formula  space group  method  shear modulus of elasticity [GPa]  modulus of elasticity [GPa]  Poisson ratio  density ρ [g/cm³]  bulk modulus under hydrostatic loading [GPa]  A^U  expt.
RhSi₃Th  I4mm  DFT-r2SCAN  66.4  172  0.29  7.93  140  0.06  -
C₄Na₂O₈Sn  C2/c  DFT-r2SCAN  16.5  41.2  0.25  3.00  25.2  1.1  -
Ni6CuZn2  C2/m  DFT-r2SCAN  79.2  209  0.32  9.14  190  1.4  -
Ca2Pd3AuSi4  P-4m2  DFT-r2SCAN  45.3  120  0.32  6.64  112  0.33  -
Al₈Co₄Sr  I4/mmm  DFT-r2SCAN  84.6  204  0.21  4.69  115  0.18  -
HfPt₅Sc₄  P4/mmm  DFT-r2SCAN  42.8  117  0.37  12.4  146  0.29  -
BaO₆SnTe  P3̄1c  DFT-r2SCAN  41.4  108  0.31  5.56  85.9  1.2  -
Tl4SnTe3  I4/mcm  r²SCAN+rVV10  18.2  46.3  0.27  8.63  33.6  0.12  density 8.65 g/cm³ (tetragonal, calculated from lattice parameters, X-ray density)
Cr₇Se₈  C2/m  DFT-r2SCAN  31.7  83.6  0.32  5.61  77.7  0.10  density 5.91 g/cm³ (monoclinic, X-ray density, X-ray diffraction)
Au₈Bi₃Ca  R3m  DFT-r2SCAN  23.4  65.1  0.39  14.4  101  0.19  -
AuIn₃Ti₄  P4/mmm  DFT-r2SCAN  63.5  159  0.26  8.21  109  0.37  -
Gd2ZrO5  Cmcm  DFT-r2SCAN  43.9  120  0.36  6.23  144  3.0  -
CrRh6Ir  P4/mmm  DFT-r2SCAN  163  407  0.25  13  268  0.31  -
CGaHf₂  R3m  DFT-r2SCAN  104  252  0.21  11.2  146  0.08  -
TaNb2Se4  C2/m  DFT-r2SCAN  58.6  145  0.24  8.04  92.5  0.37  -
TbCuW2O8  P-1  DFT-r2SCAN  47.9  127  0.33  8.05  121  0.45  -
VPO₄·2H₂O  P2₁/c  r²SCAN+U  36.6  93.6  0.28  2.67  69.2  0.55  -
Cu₄PdTa  F4̄3m  DFT-r2SCAN  90.7  237  0.30  11.7  201  0.00  -
As₂NbSc  R3m  DFT-r2SCAN  75.4  188  0.25  6.28  123  0.55  -
Ca₃Cs₂O₁₆S₄  P2₁/c  DFT-r2SCAN  21.1  52.2  0.23  3.17  29.3  1.5  -
Pt2SbTe  R3m  r²SCAN+rVV10  21.3  58.1  0.37  11.8  70.7  0.50  -
B₄HfIr₃  P6₃/m  DFT-r2SCAN  112  295  0.32  15.2  277  0.24  -
Sr3Mg2Zn7  R-3m  DFT-r2SCAN  22.7  58.3  0.28  4.90  44.4  0.21  -
Pr2Fe2Si2C  C2/m  DFT-r2SCAN  59.9  146  0.22  6.23  84.5  1.2  -